Within transition-state theory on r2SCAN+rVV10, the etch step (*CH2)Si(CH3)3 + HCl(g) → *CH3 + SiCl(CH3)3(g) (HCl breaking the last Si-C back bond) on α-cristobalite SiO2(101) with 4.9 single silanols per nm² (1.63 nm² cell) (remark: this method missed its lab check on barriers) is found to have a common logarithm of the rate in s⁻¹ per empty site for crossing the barrier from the gas at 1 Torr and 25 °C of -9.9, a common logarithm of the rate in s⁻¹ per empty site for crossing the barrier from the gas at 1 Torr and 250 °C of -4.7, a common logarithm of the rate in s⁻¹ per empty site for crossing the barrier from the gas at 1 Torr and 600 °C of -2.0, a log base 10 of the per-second reaction rate constant of the adsorbed species at 25 °C of -4.3, a log base 10 of the per-second reaction rate constant of the adsorbed species at 250 °C of 2.8 and a log base 10 of the per-second reaction rate constant of the adsorbed species at 600 °C of 6.6.